{"formula": "SiBr2 on Si-terminated HfSi(210) (b < c < a setting)", "xc": "detailed balance with unit sticking on rev-vdW-DF2", "remark": "this method missed its lab check on binding energies; some starts fell apart, so it may be short-lived", "log10(kd/s⁻¹) for desorption at 200 °C": -13.1, "log10(kd/s⁻¹) for desorption at 300 °C": -7.9, "log10(kd/s⁻¹) for desorption at 400 °C": -4.3}
{"formula": "CH3* on Al/Cu-terminated θ-CuAl2(101)", "xc": "detailed balance with unit sticking on RPBE//rev-vdW-DF2", "remark": "the same calculation in rev-vdW-DF2 missed its lab check on binding energies", "log10(kd/s⁻¹) for desorption at 200 °C": -2.3, "log10(kd/s⁻¹) for desorption at 300 °C": 0.8, "log10(kd/s⁻¹) for desorption at 400 °C": 2.9}
{"formula": "O2 adsorbed on Si/Ti-terminated C54-TiSi2(131) (axes a < b < c)", "xc": "detailed balance with unit sticking on RPBE//rev-vdW-DF2", "remark": "the same calculation in rev-vdW-DF2 missed its lab check on binding energies; some starts fell apart, so it may be short-lived", "log10(kd/s⁻¹) for desorption at 200 °C": -9.5, "log10(kd/s⁻¹) for desorption at 300 °C": -5.0, "log10(kd/s⁻¹) for desorption at 400 °C": -1.8}
{"formula": "MoH2Cp2 adsorbed on Mo/Si-terminated tetragonal MoSi2(110)", "xc": "detailed balance with unit sticking on RPBE//rev-vdW-DF2", "remark": "the same calculation in rev-vdW-DF2 missed its lab check on binding energies", "log10(kd/s⁻¹) for desorption at 200 °C": 8.8, "log10(kd/s⁻¹) for desorption at 300 °C": 10.3, "log10(kd/s⁻¹) for desorption at 400 °C": 11.3}
{"formula": "AlCl2I adsorbed on Al-terminated Ni2Al3(10-11)", "xc": "detailed balance with unit sticking on rev-vdW-DF2", "remark": "this method missed its lab check on binding energies", "log10(kd/s⁻¹) for desorption at 200 °C": -11.0, "log10(kd/s⁻¹) for desorption at 300 °C": -6.2, "log10(kd/s⁻¹) for desorption at 400 °C": -2.8}
{"formula": "Al(Me-amd)(CH3)2 adsorbed on Co(0001)", "case": "Me-amd: N,N'-dimethylacetamidinate", "xc": "detailed balance with unit sticking on optB88-vdW//rev-vdW-DF2", "remark": "the same calculation in rev-vdW-DF2 missed its lab check on binding energies", "log10(kd/s⁻¹) for desorption at 200 °C": 2.7}
{"formula": "CO on Si/Ti-terminated Ti5Si3(0001)", "xc": "detailed balance with unit sticking on rev-vdW-DF2", "remark": "this method missed its lab check on binding energies; the program warned about an electronic state", "log10(kd/s⁻¹) for desorption at 200 °C": -10.8, "log10(kd/s⁻¹) for desorption at 300 °C": -6.0, "log10(kd/s⁻¹) for desorption at 400 °C": -2.7}
{"formula": "Mo(C6H6)2_ads on molybdenum (321)", "xc": "detailed balance with unit sticking on RPBE//rev-vdW-DF2", "remark": "the same calculation in rev-vdW-DF2 missed its lab check on binding energies; an adsorbate's ring lies on the surface, and has nearly left its metal", "log10(kd/s⁻¹) for desorption at 200 °C": -12.0, "log10(kd/s⁻¹) for desorption at 300 °C": -7.0, "log10(kd/s⁻¹) for desorption at 400 °C": -3.5}
{"formula": "SiI3CH2CHCH2 on Co/Si-terminated CoSi2(110)", "xc": "detailed balance with unit sticking on optB88-vdW//rev-vdW-DF2", "remark": "the same calculation in rev-vdW-DF2 missed its lab check on binding energies", "log10(kd/s⁻¹) for desorption at 200 °C": 1.6, "log10(kd/s⁻¹) for desorption at 300 °C": 4.9, "log10(kd/s⁻¹) for desorption at 400 °C": 7.1}
{"formula": "Al(CH3)2Cp adsorbed on Al/Cu-terminated η2-CuAl(001) (axes b < c < a)", "xc": "detailed balance with unit sticking on r2SCAN+rVV10//rev-vdW-DF2", "remark": "the same calculation in rev-vdW-DF2 missed its lab check on binding energies", "log10(kd/s⁻¹) for desorption at 200 °C": 1.2, "log10(kd/s⁻¹) for desorption at 300 °C": 4.2, "log10(kd/s⁻¹) for desorption at 400 °C": 6.2}
{"formula": "N2 on Al-terminated NiAl(100)", "xc": "detailed balance with unit sticking on optB88-vdW//rev-vdW-DF2", "remark": "the same calculation in rev-vdW-DF2 missed its lab check on binding energies", "log10(kd/s⁻¹) for desorption at 200 °C": 5.5, "log10(kd/s⁻¹) for desorption at 300 °C": 7.4, "log10(kd/s⁻¹) for desorption at 400 °C": 8.7}
{"formula": "CH3CHCH2 adsorbed on Al-terminated D023-ZrAl3(110)", "xc": "detailed balance with unit sticking on optB88-vdW//rev-vdW-DF2", "remark": "the same calculation in rev-vdW-DF2 missed its lab check on binding energies", "log10(kd/s⁻¹) for desorption at 200 °C": 7.1, "log10(kd/s⁻¹) for desorption at 300 °C": 8.9, "log10(kd/s⁻¹) for desorption at 400 °C": 10.1}
{"formula": "Ni(CH2CHCH2)2 adsorbate on Ni-terminated δ-Ni2Si(100) (lattice axes b < a < c)", "xc": "detailed balance with unit sticking on r2SCAN+rVV10//rev-vdW-DF2", "remark": "the same calculation in rev-vdW-DF2 missed its lab check on binding energies", "log10(kd/s⁻¹) for desorption at 200 °C": -17.5, "log10(kd/s⁻¹) for desorption at 300 °C": -11.3, "log10(kd/s⁻¹) for desorption at 400 °C": -7.0}
{"formula": "RuH2(PF3)4 on Al/Ru-terminated RuAl(110)", "xc": "detailed balance with unit sticking on rev-vdW-DF2", "remark": "this method missed its lab check on binding energies; a pose with a barely broken bond is lower; some starts fell apart, so it may be short-lived", "log10(kd/s⁻¹) for desorption at 200 °C": 5.7, "log10(kd/s⁻¹) for desorption at 300 °C": 7.9, "log10(kd/s⁻¹) for desorption at 400 °C": 9.4}
{"formula": "AlH2(iPr-amd) adsorbed on Cu(111)", "case": "iPr-amd: N,N'-diisopropylacetamidinate", "xc": "detailed balance with unit sticking on rev-vdW-DF2", "remark": "this method missed its lab check on binding energies; some starts fell apart, so it may be short-lived", "log10(kd/s⁻¹) for desorption at 200 °C": -0.6, "log10(kd/s⁻¹) for desorption at 300 °C": 2.5}
{"formula": "PH3_ads on rhodium (100)", "xc": "detailed balance with unit sticking on r2SCAN+rVV10//rev-vdW-DF2", "remark": "the same calculation in rev-vdW-DF2 missed its lab check on binding energies", "log10(kd/s⁻¹) for desorption at 200 °C": -5.2, "log10(kd/s⁻¹) for desorption at 300 °C": -1.7, "log10(kd/s⁻¹) for desorption at 400 °C": 0.8}
{"formula": "SiH2F2 adsorbed on Si-terminated Mo5Si3(110)", "xc": "detailed balance with unit sticking on RPBE//rev-vdW-DF2", "remark": "the same calculation in rev-vdW-DF2 missed its lab check on binding energies", "log10(kd/s⁻¹) for desorption at 200 °C": 11.1, "log10(kd/s⁻¹) for desorption at 300 °C": 12.1, "log10(kd/s⁻¹) for desorption at 400 °C": 12.7}
{"formula": "SiI3N(C(CH3)(NCH3))(CH3)* on NiSi(010), Ni/Si termination, axis setting b < a < c", "xc": "detailed balance with unit sticking on optB88-vdW//rev-vdW-DF2", "remark": "the same calculation in rev-vdW-DF2 missed its lab check on binding energies; a lower, chelated state may have been missed", "log10(kd/s⁻¹) for desorption at 200 °C": 0.0, "log10(kd/s⁻¹) for desorption at 300 °C": 3.7, "log10(kd/s⁻¹) for desorption at 400 °C": 6.2}
{"formula": "AlH3_ads on platinum (111)", "xc": "detailed balance with unit sticking on optB88-vdW//rev-vdW-DF2", "remark": "the same calculation in rev-vdW-DF2 missed its lab check on binding energies", "log10(kd/s⁻¹) for desorption at 200 °C": -18.0, "log10(kd/s⁻¹) for desorption at 300 °C": -12.1, "log10(kd/s⁻¹) for desorption at 400 °C": -7.9}
{"formula": "SiBr2Cl2 adsorbed at the Si-terminated ZrSi2(021) surface, indexed with c < a < b", "xc": "detailed balance with unit sticking on rev-vdW-DF2", "remark": "this method missed its lab check on binding energies", "log10(kd/s⁻¹) for desorption at 200 °C": 12.7, "log10(kd/s⁻¹) for desorption at 300 °C": 13.4, "log10(kd/s⁻¹) for desorption at 400 °C": 13.8}
{"formula": "BH2N(C(CH3)(NCH3))(CH3)* on Ir(111)", "xc": "detailed balance with unit sticking on optB88-vdW//rev-vdW-DF2", "remark": "the same calculation in rev-vdW-DF2 missed its lab check on binding energies; a bond is so stretched that an adsorbate may be little more than its pieces; a lower, chelated state may have been missed; some starts fell apart, so it may be short-lived", "log10(kd/s⁻¹) for desorption at 400 °C": 0.1}
{"formula": "W(C6H6)2_ads on tungsten (110)", "xc": "detailed balance with unit sticking on optB88-vdW//rev-vdW-DF2", "remark": "the same calculation in rev-vdW-DF2 missed its lab check on binding energies", "log10(kd/s⁻¹) for desorption at 200 °C": -2.2, "log10(kd/s⁻¹) for desorption at 300 °C": 1.0}
{"formula": "Ru(C2H5)Cp(CO)2 adsorbed on Ru(10-11)", "xc": "detailed balance with unit sticking on rev-vdW-DF2", "remark": "this method missed its lab check on binding energies; some starts fell apart, so it may be short-lived", "log10(kd/s⁻¹) for desorption at 200 °C": -18.7, "log10(kd/s⁻¹) for desorption at 300 °C": -11.9, "log10(kd/s⁻¹) for desorption at 400 °C": -7.2}